Calculations on a Ga–N defect pair (Ga_In–N_O) in bixbyite In2O3 (Ia-3) (charge state +3, C1 symmetry) with r2SCAN meta-GGA yield a bond length r(N–O) in the defect centre of 1.253 Å and a net integrated spin magnetization of 2 μ_B. With r2SCAN meta-GGA, we obtain for a N–Y defect pair (N_O–Y_Zr) in ordered Hf0.5Zr0.5O2 (Pc) (orthorhombic (polar), (001) planes occupied alternately by Hf and Zr, defect charge +1, O site with CN = 3, C1 local symmetry) a bond length r(N–O) in the defect centre of 1.377 Å and a net integrated spin magnetization of 1 μ_B. With HSE06 at r2SCAN's lattice, we obtain for N on O's site next to a vacancy of O in HfSiO4 (I41/amd) (charge +3, C1 symmetry) a bond length r(N–O) in the defect centre of 1.523 Å.